| Formula | Functional | Result |
|---|---|---|
| O migrating along the Si⁰–Si³⁺–O path at the Si(110)/SiO2 interface under +1.0% strain (model H, entry 52: Si–Si = 2.31 Å, Si–O–Si = 146°) | HSE06 (CP2K, on relaxed structures) | formation energy referenced to the atom in crystalline Si -1.23 eV |
| Si hopping along O-Si⁴⁺-O at a Si(110)/SiO2 interface, model B (around 9: Si-O-Si 130° and 122°) | HSE06 (VASP, on relaxed structures, hybrid on mesh: True) | formation energy referenced to the atom in crystalline Si 3.95 eV |
| interfacial P hop along Si(II)-O-Si(III) in Si(001)/SiO2 (model B, across bridge 24, Si-O-Si = 152°) | hybrid DFT (HSE06) | formation energy referenced to the atom in crystalline Si 3.09 eV; energy difference for the hop (final minus initial) 0.120 eV; migration barrier 0.81 eV |
| C hop via O-Si⁴⁺-O (Si(001)/SiO2 interface, model A, around site 30, ∠Si-O-Si 161°/154°, strain +4.0%) | hybrid DFT (HSE06) | formation energy referenced to the atom in crystalline Si 3.92 eV |
| As hopping along Si⁰-Si²⁺-O at a Si(111)/SiO2 interface, model A (entry 8: Si-Si 2.41 Å, Si-O-Si 130°) | hybrid DFT (HSE06) | formation energy referenced to the atom in crystalline Si 1.56 eV; energy difference for the hop (final minus initial) 1.21 eV; migration barrier 1.54 eV |
| Ga hopping along Si⁰-Si²⁺-O at a Si(001)/SiO2 interface, model A (entry 57: Si-Si 2.32 Å, Si-O-Si 148°) | HSE06 (VASP, on relaxed structures, arrangements: 3) | formation energy referenced to the atom in crystalline Si 2.93 eV |
| B hopping along Si⁰-Si²⁺-O at a Si(001)/SiO2 interface, model B (entry 20: Si-Si 2.36 Å, Si-O-Si 142°) | HSE06 (VASP, on relaxed structures, arrangements: 3) | formation energy referenced to the atom in crystalline Si 2.79 eV |
| Ge hopping along Si⁰-Si²⁺-O at a Si(110)/SiO2 interface, model D (entry 40: Si-Si 2.34 Å, Si-O-Si 140°) at -0.1% strain | HSE06 (CP2K, on a learned potential's structure, mesh: 2) | formation energy referenced to the atom in crystalline Si 2.01 eV |